Cu3Al2 [C2/m], +1.5% biaxial strain in the (001) plane; RPBE; density of states within about 0.2 eV of the Fermi level: 0.202 states/eV per atom; energy relative to the unstrained cell: 1.914 meV/atom; mean in-plane stress, positive in tension: 1.355 GPa